| compound | system | theory | remark | lowest-energy removal cost among the sites examined, any ligands taken off the surface [eV] |
|---|---|---|---|---|
| Si(110), with one H on each top Si atom, after adsorbing 9.6 H per nm² | removal of one surface atom as SiH4(g), 1.25 nm² cell | RPBE//r²SCAN+rVV10 | not checked against measurements; a rebuilt layer, which a real surface needn't reach; an upper bound | 0.14 |